Task: estimate the LDA result for the (110) facet of monoclinic HNaO [P21/m] (9.4 Å thick).
Answer: E_vac − E_CBM 1.70 eV

Task: estimate the LDA result for the (110) surface of 3C-SiC [F-43m] (7.7 Å film, hydrogen-capped).
Answer: E_vac − E_CBM 3.03 eV